Simulation summary

Task: estimate the MACE-MPA-0 (machine-learned potential) result for C15 Ni2La (Fd-3m, No. 227).
Answer: enthalpy of formation -0.32 eV atom⁻¹
As measured, Ni2La (phase not stated) has a formation enthalpy of -59.9 kJ/mol.

Q: What does MACE-MPA-0 (machine-learned potential) give for AuY2Mg (P4/mmm, No. 123)?
A: The enthalpy of formation is -0.48 eV atom⁻¹.

Task: estimate the r2SCAN meta-GGA result for Cs2HfBr5I (I4mm) (+2% uniaxial strain along [110]).
Answer: lattice parameter a 7.954 Å, lattice constant c 11.05 Å, theoretical density 4.611 g/cm³, average nearest-neighbor distance 2.934 Å, minimum first-shell distance around Hf 2.608 Å and maximum first-shell bond length around hafnium 2.874 Å

Q: What does r2SCAN meta-GGA give for Mo4CoSi (I422)?
A: The c-axis resistivity–mean free path product is 13.89 10⁻¹⁶ Ω m².

Q: What does GGA-PBEsol give for La3N2S (P-3m1, No. 164)?
A: The N(E) within ~0.2 eV of E_F is 0.242 states/eV per atom, the arithmetic mean of the Voigt and Reuss shear moduli is 58.11 GPa, the Young's modulus (Voigt–Reuss–Hill average) is 149.1 GPa, the elastic stiffness coefficient c11 is 183.4 GPa, the elastic stiffness coefficient c12 is 75.72 GPa and the elastic stiffness coefficient c13 is 80.91 GPa.

Q: What does WC give for LaAl3 (Pm-3m) (remark: doubtful: it includes the strain energy of another functional's geometry)?
A: The ΔE (vs. P63/mmc phase) is 130.8 meV per atom.

Q: What does GFN1-xTB (tight binding) give for ZrTi4C4 (I4/m, No. 87)?
A: The elastic stiffness coefficient c44 is 111.6 GPa, the Poisson's ratio ν_H in the Hill approximation is 0.282, the v_L (polycrystal) is 8.166 km/s, the aggregate shear-wave velocity V_S is 4.497 km/s and the θ_D from elastic constants is 666.9 K.

Task: estimate the GGA-PBEsol result for K2ThCu2S4 (C2/m) (+1.5% biaxial strain in the (100) plane, other dimensions held) (remark: doubtful).
Answer: relative permittivity ε_r (electronic contribution, averaged over directions) 5.956 and n_avg (long-wavelength limit, mean over directions) 2.441

Task: estimate the DFT-LDA result for GaInCs2H4 (Amm2, No. 38) (remark: doubtful).
Answer: CBM effective mass 0.13 m_e

Q: What does PET-OMAD-S (machine-learned potential) give for ZnCdMgO3 (P63mc, No. 186)?
A: The elastic stiffness coefficient c44 is 29.73 GPa, the Poisson's ratio ν_H in the Hill approximation is 0.370, the v_L (polycrystal) is 5.524 km/s, the aggregate shear-wave velocity V_S is 2.512 km/s and the θ_D from elastic constants is 356.8 K.

Q: What does OFR2 give for CdAu2SiTe4 (I-42m, No. 121)?
A: The atomic volume is 30.2 Å3/atom.

Task: estimate the HSE06 hybrid DFT result for fluorite-type In2Pt (remark: doubtful).
Answer: N(E) within ~0.4 eV of E_F 0.291 states/eV per atom

Task: estimate the PET-OMat-S+D3(BJ) (machine-learned potential) result for Al2CaC2 (P-3m1, No. 164) (remark: without LO-TO splitting).
Answer: highest optical phonon frequency at Γ 592 cm⁻¹

Task: estimate the HSE06 hybrid DFT result for bct Si (I4/mmm) (at 4 GPa).
Answer: lattice parameter a 6.546 Å, lattice constant c 3.794 Å, theoretical density 2.295 g/cm³, average nearest-neighbor distance 2.308 Å, minimum first-shell distance around Si 2.308 Å and maximum first-shell bond length around silicon 2.344 Å
Experiment gives Si (cubic, Fd-3m) at ambient pressure a density of 2.328 g/cm³ (300 K).

Task: estimate the PBE0 result for CoLaH6 (R-3m, No. 166) ((0001) plane strained biaxially by -1%).
Answer: computed E_gap 3.82 eV

Task: estimate the HSE06 hybrid DFT result for VAlCs2Te4 (C2, No. 5).
Answer: CBM effective mass 1.77 m_e